## amorphous Ta2O5 surface with an OH density of 4.7 nm⁻², reaction [C5H13O2Si]* + Ru(tmm)(CO)3 → [C5H13O2Si]Ru(tmm)(CO)2* + CO (Ru(tmm)(CO)3 = tricarbonyl(trimethylenemethane)ruthenium) at a full inhibitor layer of trimethoxy(propyl)silane (bound by Si(nPr)(OMe)3 + H* → SiC5H13O2* + CH4O; 1.6 per nm²), less one molecule per cell,, 1.27 nm² supercell
ωB97M-V//r²SCAN+rVV10 results
remark: not checked against measurements; an unconfirmed saddle; one patch of a glass that a learned potential made; the slab has a lower form
E_TS − E(separated reactants): 1.18 eV
ΔE‡ (from the adsorbed state): 1.94 eV

## SiFI* -> SiF* + I* on δ-Ni2Si(100) with Ni termination, in the b < a < c setting
RPBE//rev-vdW-DF2 results
remark: not checked against measurements; an adsorbate has partly split
reaction energy at infinite separation of the adsorbed species: -0.40 eV

## non-crystalline In-Ga oxide of metal composition In:Ga = 1:1, O atom (bonded to 2 In and 1 Ga; 2.87 Å from the defect) at an O vacancy holding two H (charge 0; as two H on metals; the missing O was bonded to 2 In and 1 Ga; nearest metals Ga at 1.9 Å, In at 2.1 Å, In at 2.2 Å, Ga at 3.6 Å and In at 3.7 Å)
r2SCAN results
remark: such values missed their lab check; a learned potential made the glass
nuclear quadrupole coupling constant C_Q of ¹⁷O: 5.18 MHz
asymmetry η_Q of the quadrupole coupling tensor: 0.33

## polar dissociation of an isolated AuCl(N2) molecule to AuCl⁻ and N2⁺ by electron impact
r²SCAN-D4//ωB97X-D3(BJ) results
remark: not checked against measurements
thermodynamic threshold energy at 0 K: 14.77 eV

## single Cu adatom on TiN(111), with a full layer of O in the places of the next N, and H on one O in three, not reacted with the substrate
PBEsol results
remark: the same calculation in r2SCAN+rVV10 missed its lab check; the intact adatom is only metastable; an idealized termination
energy released on adsorbing a free atom from vacuum (positive if exothermic): 1.25 eV

## bcc Mo(110) / 4 atomic planes of CsCl-type RuAl(110) / bcc Mo(110) junction, stacking listed from the bottom, 4:2:4 coincidence supercell, up to 2.8% strain, close-packed rows aligned
r2SCAN results
remark: an idealized interface
net charge per unit area of the bottom Mo from Bader analysis: 0.6 e/nm²
Bader charge per area on the RuAl (positive = electron deficit): -1.2 e/nm²
net Bader charge per unit area of the upper Mo: 0.6 e/nm²

## gas-phase oxidative addition Ru(cymene) + NH3 → RuH(cymene)(NH2), cymene: p-cymene
ωB97X-D3(BJ) (ωB97X-V for some structures) results
Δ_rS(298 K, 1 bar): -171.8 J/(mol K)
change in zero-point energy on reaction: 7.0 kJ mol⁻¹

## non-crystalline Ga-Zn oxide of metal composition Ga:Zn = 1:5, Ga atom (bonded to 4 O at 1.82 to 1.91 Å), undefected host, quenched structure no. 2
r2SCAN results
remark: such values missed their lab check; a learned potential made the glass
C_Q(⁷¹Ga): 13.8 MHz
asymmetry η_Q of the quadrupole coupling tensor: 0.73